Computed values

When CsGaPH (P3m1) is calculated with r²SCAN, the calculated electronic band gap is 1.82 eV.